Calculated properties

Within r2SCAN meta-GGA, tetragonal HfZrCo4Si2 (No. 123) is found to have a formation energy from the elements of -0.6 eV per atom.

Within r2SCAN meta-GGA, W5Si2 (I4/mmm) is found to have a formation energy from the elements of -0.1 eV per atom.

Within r²SCAN+D4, rhombohedral Li2Bi4Se7 (No. 166) is found to have a formation energy from the elements of -0.6 eV per atom.

Within r2SCAN meta-GGA, rhombohedral Al4Ge3 (No. 166) is found to have a formation energy from the elements of 0.1 eV per atom.